Simulation summary

1. alpha-Al2O3, nearest-neighbor Mg_Al–Zn_Al pair, minimum-energy configuration at every charge state: HSE06 (remark: not checked against measurements) relaxation volume (charge state +1, electron reservoir at the VBM) 10.3 Å3, defect relaxation volume in charge state +1 at EF = E_CBM 18.5 Å3